DFT results

Crystal & Case & Functional & Remark & Result \\
\hline
SiO$_{2}$(101) (α-cristobalite, single SiOH: 4.9 nm⁻²) & Cl atom (in Cl3H2MoO2; bonded to Mo; one of 3 alike) of the adsorbed product of the step O-MoOCl3* + H2O → O-MoCl3(OH)2* (earlier: MoOCl4 binds at O-H and loses Cl as HCl), at a coverage of 0.61/nm² & r2SCAN on r2SCAN+rVV10 geometries & the product may have lower forms & atoms-in-molecules (AIM) charge on Cl in the ground state -0.42 e; Bader atomic charge q(Cl) in the core-hole final state, hole charge counted 0.11 e; Bader electrons gained by the adsorbate upon core-hole creation (overestimates the charge transfer) 0.17; highest minus lowest initial-state Cl 2p3/2 core-level shift (CLS) among like atoms 0.15 eV \\
bare ($\bar{1}$11) surface of monoclinic HfO$_{2}$ & Cl atom (bonded to Hf of the surface) of the adsorbed product of the step HfCl4 → HfCl3* + Cl*, at a coverage of 0.76/nm² & r2SCAN on r2SCAN+rVV10 geometries & the product may have lower forms & atoms-in-molecules (AIM) charge on Cl in the ground state -0.67 e; Bader atomic charge q(Cl) in the core-hole final state, hole charge counted 0.07 e; Bader electrons gained by the adsorbate upon core-hole creation (overestimates the charge transfer) 0.22 \\
(2×2) phase of fcc-site O on Ir(111) at 1/4 ML coverage & Cl atom (bonded to Hf, and to Ir of the surface; one of 2 alike) of intact adsorbed HfCl4, at a coverage of 0.98/nm² & r2SCAN on r2SCAN+rVV10 geometries & - & atoms-in-molecules (AIM) charge on Cl in the ground state -0.51 e; Bader atomic charge q(Cl) in the core-hole final state, hole charge counted 0.01 e; Bader electrons gained by the adsorbate upon core-hole creation (overestimates the charge transfer) 0.53 \\
a-Al$_{2}$O$_{3}$ (7.2 OH/nm²) & Cl atom (in a molecule with no bond to the surface; bonded to Si; accepting an H bond from O) of intact adsorbed SiMe3Cl, at a coverage of 0.90/nm² & r2SCAN on r2SCAN+rVV10 geometries & one small patch, and a learned potential made the glass; the surface is metastable, as it has a lower form; at best metastable, as a reacted form is lower & atoms-in-molecules (AIM) charge on Cl in the ground state -0.78 e; Bader atomic charge q(Cl) in the core-hole final state, hole charge counted 0.00 e; Bader electrons gained by the adsorbate upon core-hole creation (overestimates the charge transfer) 0.08 \\
bare non-crystalline InGaZnO$_{4}$ & Cl atom (bonded to Ta; Cl-Ta 2.32 Å) of intact adsorbed TaCl5, at a coverage of 0.86/nm² & r2SCAN on r2SCAN+rVV10 geometries & one small patch, and a learned potential made the glass; partly dissociated, with a bond stretched by over 18%; a bond of the surface opens & atoms-in-molecules (AIM) charge on Cl in the ground state -0.54 e; Bader atomic charge q(Cl) in the core-hole final state, hole charge counted 0.10 e; Bader electrons gained by the adsorbate upon core-hole creation (overestimates the charge transfer) 0.26 \\
clean Si(100)-p(2×2) with buckled dimers & Cl atom (bonded to Si of the surface; one of 3 alike) of reacted GaCl3 (split into Ga (on Si) and 3 × Cl (on Si)), at a coverage of 0.85/nm² & r2SCAN on r2SCAN+rVV10 geometries & other products may be lower & atoms-in-molecules (AIM) charge on Cl in the ground state -0.76 e; Bader atomic charge q(Cl) in the core-hole final state, hole charge counted -0.05 e; Bader electrons gained by the adsorbate upon core-hole creation (overestimates the charge transfer) 0.22; highest minus lowest initial-state Cl 2p3/2 core-level shift (CLS) among like atoms 0.29 eV \\
Ru(0001)-p(2×2)-O (θ = 1/4, hcp sites) & Cl atom (bonded to 3 Ru of the surface) of reacted SOCl2 (split into OS (on Ru) and 2 × Cl (on Ru)), at a coverage of 0.99/nm² & r2SCAN on r2SCAN+rVV10 geometries & other products may be lower & atoms-in-molecules (AIM) charge on Cl in the ground state -0.40 e; Bader atomic charge q(Cl) in the core-hole final state, hole charge counted 0.01 e; Bader electrons gained by the adsorbate upon core-hole creation (overestimates the charge transfer) 0.64 \\
β-Si3N4(0001) with 6.0 NH2 and 6.0 NH per nm² & Cl atom (in BCl2; bonded to B; one of 2 alike) of the adsorbed product of the step N-H* + BCl3 → N-BCl2* + HCl, coverage 0.67 per nm² & r2SCAN on r2SCAN+rVV10 geometries & the product may have lower forms & atoms-in-molecules (AIM) charge on Cl in the ground state -0.73 e; Bader atomic charge q(Cl) in the core-hole final state, hole charge counted 0.04 e; Bader electrons gained by the adsorbate upon core-hole creation (overestimates the charge transfer) 0.19; highest minus lowest initial-state Cl 2p3/2 core-level shift (CLS) among like atoms 0.18 eV \\
bare Mo(110) & Cl atom (in ClW; bonded to W) of reacted WCl5 (split into ClW (on Mo) and 4 × Cl (on Mo)), coverage 0.89 per nm² & r2SCAN on r2SCAN+rVV10 geometries & other products may be lower & atoms-in-molecules (AIM) charge on Cl in the ground state -0.59 e \\